First-principles data

We ran RPBE + transition-state theory with r2SCAN vibrations on Al3Hf (#139) (off-stoichiometric, +0.2 at.% Al, Strukturbericht D0_22) (remark: the same calculation in r2SCAN missed its lab check on diffusion in compounds; a lower path may exist) and found that its E_a(Hf, ∥ c, 300 °C) for net transport, non-tracer is 4.38 eV, its log10 D_Hf (cm²/s) at 100 °C, ∥ c, net transport, not tracer is -60.6, its log10 D_Hf (cm²/s) at 300 °C, ∥ c, net transport, not tracer is -40.1 and its log10 D_Hf (cm²/s) at 400 °C, ∥ c, net transport, not tracer is -34.4.